r2SCAN run on Ta₅N₆ (P6₃/mcm), F at a vacancy trap on the Ta sublattice, minimum-energy V_Ta site, local environment of F: 2 Ta, 4 N (remark: the real crystal is probably full of vacancies, unlike this ideal one) finished: closest F-Ta contact = 2.01 Å, closest F-N contact = 2.31 Å, F–vacancy distance (vacancy on the nearest ideal Ta site) = 1.09 Å